PBEsol+D3(BJ) gives SrAgSF in P4/nmm (-2.4% uniaxial deformation along [001]) a volume of 17.3 Å3/atom.

GGA-PBE gives ordered Hf₀.₅Ti₀.₅MoC₂ in C2/m a volume of 10.8 Å3/atom.

GGA-PBEsol predicts that Pb2Cd3S4Se in Imm2 (+1.5% biaxial strain in the (001) plane, other dimensions held) has a nearest-neighbor distance averaged over all atoms of 2.657 Å, a minimum distance from Pb to its nearest neighbors of 2.835 Å and a distance from lead to the furthest atom in its first coordination sphere of 2.932 Å.

GGA-PBE gives CoNi₂Cu in R3m a formation energy of 0.04 eV atom⁻¹.